a-InGaZnO₄ at a low density of 5.53 g/cm³, O atom (bonded to 3 In and 1 Zn; 3.06 Å from the defect) at an O vacancy holding one H (charge -1; as H on metal; the missing O was bonded to 1 In, 1 Ga and 1 Zn; nearest metals Zn at 1.8 Å, In at 2.4 Å, Ga at 2.8 Å, In at 2.9 Å and Zn at 3.0 Å)
functional: LAK on r²SCAN geometries
remark: such values missed their lab check; a learned potential made the glass; metals trap two of the electrons, and in HSE06 such forms are almost never as stable as charge +1; includes a lasting rearrangement of the glass
quadrupole coupling C_Q of ¹⁷O: -1.28 MHz

capacitor at V = 0 (film: wurtzite GaN (0001), both electrodes: NbN (111) with Nb termination), 8 cation planes thick, rock-salt NbN strained to fit the film, single domain, planes counted from the interface that the polarization points away from
functional: r²SCAN+rVV10
remark: not checked against measurements; an interface reacted
out-of-plane polar cation-anion offset in cation plane 1: 0.62 Å
out-of-plane polar cation-anion offset in cation plane 2: 0.63 Å
out-of-plane polar cation-anion offset in cation plane 3: 0.63 Å
out-of-plane polar cation-anion offset in cation plane 4: 0.63 Å
out-of-plane polar cation-anion offset in cation plane 5: 0.63 Å
out-of-plane polar cation-anion offset in cation plane 6: 0.63 Å